First-principles data

Formula, System, Method, Remark, "Transition-state energy relative to that on the clean surface, both referenced to the gas phase [eV]"
reaction Ru(Me-amd)2(CO)2* → Ru(CH3NC(CH3)NCH2)(Me-amd)(CO)2* + H* on Ru(0001) precovered with 1.9 Me-amd per nm², "1.59 nm² cell, Me-amd: N,N'-dimethylacetamidinate", r²SCAN+rVV10//rev-vdW-DF2, the same calculation in rev-vdW-DF2 missed its lab check on clean surfaces' barriers; the clean surface was searched harder than the layer, 1.30
the reaction H2O* → OH* + H* on Mo(321) precovered with 9.0 CO per nm², 1.11 nm² cell, RPBE//rev-vdW-DF2, "the layer has a lower arrangement that the search missed; the layer rearranges into a higher form than its reference, and a lower one may exist; the search may have missed a lower arrangement of the layer", 0.48
reaction Rh(CH2CHCHCH2)(Cp)* → Rh(CH2CHCHCH)(Cp)* + H* on Rh(111) precovered with 1.9 (Cp) per nm², 1.57 nm² of surface per periodic cell, optB88-vdW//rev-vdW-DF2, the same calculation in rev-vdW-DF2 missed its lab check on clean surfaces' barriers; it binds differently on the clean surface, 1.14
surface reaction HCOOH(ads) → HCOO(ads) + H(ads) on Cp-covered Ir(211) (1.6 Cp nm⁻²), 1.82 nm² of surface per periodic cell, r²SCAN+rVV10//rev-vdW-DF2, the same calculation in rev-vdW-DF2 missed its lab check on clean surfaces' barriers; the clean surface's cell may differ in width, -0.05